Computed values

compound & space group & case & theory & remark & result \\
\hline
InCoF$_{7}$ & No. 44 & - & r²SCAN+U+rVV10 & - & theoretical bandgap 2.29 eV \\
SnIn$_{2}$CdAs$_{4}$ & No. 82 & (001) surface plane & r²SCAN+rVV10 & - & surface formation energy 0.80 J/m² \\
Sb$_{5}$O$_{7}$F$_{9}$ & No. 1 & - & HSE06 & - & formation energy from the elements -1.81 eV per atom \\
HfLaSbO$_{5}$ & No. 20 & no spin & r²SCAN+rVV10 & - & theoretical smallest direct band-gap energy E$_{g}$,dir 3.24 eV \\
WTaAlO$_{7}$ & No. 14 & - & r²SCAN+rVV10 & - & theoretical density 7.79 g/cc; ΔE vs. competing phases 42 meV/atom; cohesive energy 6.89 eV per atom \\
Cr$_{2}$Se$_{2}$S & No. 2 & - & HSE06 & - & theoretical smallest direct band-gap energy E$_{g}$,dir 0.68 eV \\
Ga$_{7}$FeMn$_{2}$N$_{10}$ & No. 115 & - & PBEsol & - & incompressibility 199 GPa \\
Cr$_{2}$BaTe$_{4}$ & No. 2 & - & r²SCAN+rVV10 & the magnetic order is undecided & maximum local magnetic moment 3.18 Bohr magnetons; spontaneous magnetization 0.31 T; FM stabilisation energy against the most favourable competing order 0.0 meV per magnetic atom \\